First-principles data

Cu3 Ga1 Pd4 (space group I4/mmm, No. 139), neutral interstitial carbon atom, 32 atoms/cell by r2SCAN → near-Fermi-level density of states (DOS, window half-width ≈ 0.4 eV) 0.344 states/eV per atom
D022 TiAl3, tungsten incorporated on the titanium sublattice, 1 out of 9 by r2SCAN → near-Fermi-level density of states (DOS, window half-width ≈ 0.4 eV) 0.373 states/eV per atom
Ti3 W1 Zn2 (space group P4/mmm, No. 123), mercury incorporated on the zinc sublattice, 1 out of 8 by SG4 → near-Fermi-level density of states (DOS, window half-width ≈ 0.4 eV) 0.887 states/eV per atom
Ga3 Rh1 Si2 Y3 (space group P31m, No. 157), neutral interstitial yttrium, 27 atoms/cell by r2SCAN → near-Fermi-level density of states (DOS, window half-width ≈ 0.4 eV) 0.363 states/eV per atom
Ga1 Ge1 Sn1 Y2 (space group P21/m, No. 11), neutral yttrium vacancy, 30 atoms/cell by HISS → near-Fermi-level density of states (DOS, window half-width ≈ 0.4 eV) 0.422 states/eV per atom
Au7 Cu2 (space group P-31m, No. 162), platinum incorporated on the gold sublattice (next to 6 Au and 6 Cu), 1 out of 21 by r2SCAN (remark: doubtful) → near-Fermi-level density of states (DOS, window half-width ≈ 0.4 eV) 0.241 states/eV per atom
Ag2 Hg1 Se2 Sn1 Te2 (space group Fmm2, No. 42) by HSEsol (remark: doubtful: the average over energy may be far from the value at the Fermi level itself, and can even change the other way) → near-Fermi-level density of states (DOS, window half-width ≈ 0.4 eV) 0.056 states/eV per atom
ordered Sn0.25Ge0.3125Si0.4375 (space group Cm, No. 8), phosphorus incorporated on the silicon sublattice (site 1 of 7), 1 out of 14 by PBEsol → near-Fermi-level density of states (DOS, window half-width ≈ 0.4 eV) 0.176 states/eV per atom
Sr2RuZnO6 (space group I4/m), neutral Zn vacancy, 40-atom cell by PBEsol → near-Fermi-level density of states (DOS, window half-width ≈ 0.4 eV) 0.444 states/eV per atom, spin polarization around the Fermi energy 48.19 %, total magnetization of the cell 5.874 μB, largest atomic spin magnetic moment 0.804 μB
In1 S4 Sc2 (space group I41/amd, No. 141), oxygen incorporated on the sulfur sublattice, 1 out of 16 by BEEF-vdW → near-Fermi-level density of states (DOS, window half-width ≈ 0.4 eV) 0.331 states/eV per atom
Ge4 Hf5 (space group P63/mcm, No. 193), neutral germanium vacancy (8-fold site), 36 atoms/cell by r2SCAN → near-Fermi-level density of states (DOS, window half-width ≈ 0.4 eV) 0.444 states/eV per atom
Al7 Ca1 Ni5 (space group C2, No. 5), gallium incorporated on the aluminum sublattice (next to 6 Al and 4 Ni), 1 out of 14 by LDA → near-Fermi-level density of states (DOS, window half-width ≈ 0.4 eV) 0.482 states/eV per atom
Ni8Cu3 (space group C2/m), neutral Cu vacancy (next to 2 Cu and 10 Ni), 33-atom cell by N12 → near-Fermi-level density of states (DOS, window half-width ≈ 0.4 eV) 1.499 states/eV per atom, spin polarization around the Fermi energy -43.23 %, total magnetization of the cell 10.39 μB, largest atomic spin magnetic moment 0.562 μB
Ba1 Ge2 Rh3 (space group P6/mmm, No. 191), aluminum incorporated on the germanium sublattice, 1 out of 12 by optPBE-vdW → near-Fermi-level density of states (DOS, window half-width ≈ 0.4 eV) 0.380 states/eV per atom
hexagonal close-packed Al, substitutional lead, 1 out of 48 by r2SCAN+SOC → near-Fermi-level density of states (DOS, window half-width ≈ 0.4 eV) 0.410 states/eV per atom
TlSe-type InGaSe2 (space group I4/mcm), Hg substituting for Ga, 1 in 8 by TASK → near-Fermi-level density of states (DOS, window half-width ≈ 0.4 eV) 0.200 states/eV per atom
Ba1 Ru1 Y3 (space group P63/mmc, No. 194) by optB88-vdW → near-Fermi-level density of states (DOS, window half-width ≈ 0.4 eV) 0.999 states/eV per atom
Si4C (space group I41/amd), Ge substituting for Si (next to 2 C), 1 in 40 by LDA → near-Fermi-level density of states (DOS, window half-width ≈ 0.4 eV) 0.113 states/eV per atom
LaYIrZn (space group F-43m), Ba substituting for La, 1 in 8 by PBEsol → near-Fermi-level density of states (DOS, window half-width ≈ 0.4 eV) 0.597 states/eV per atom
Ag15 Pt1 (space group P-6m2, No. 187) by HSE06 → near-Fermi-level density of states (DOS, window half-width ≈ 0.4 eV) 0.257 states/eV per atom
Co2 Fe3 Ni4 Pt3 (space group Pm, No. 6) by PBEsol → near-Fermi-level density of states (DOS, window half-width ≈ 0.4 eV) 0.857 states/eV per atom, spin polarization around the Fermi energy -43.89 %, largest atomic spin magnetic moment 2.916 μB
Bi2 Pd1 (space group Pa-3, No. 205), neutral palladium antisite on the bismuth site, 24 atoms/cell by HSE06 → near-Fermi-level density of states (DOS, window half-width ≈ 0.4 eV) 0.418 states/eV per atom
Co1 Pt9 Sn2 (space group P4/mmm, No. 123), neutral platinum antisite on the tin site, 24 atoms/cell by BEEF-vdW (remark: not the ground state) → near-Fermi-level density of states (DOS, window half-width ≈ 0.4 eV) 0.982 states/eV per atom, spin polarization around the Fermi energy -16.19 %, largest atomic spin magnetic moment 2.150 μB
Cu4 Zn3 (space group R-3, No. 148) by BEEF-vdW → near-Fermi-level density of states (DOS, window half-width ≈ 0.4 eV) 0.270 states/eV per atom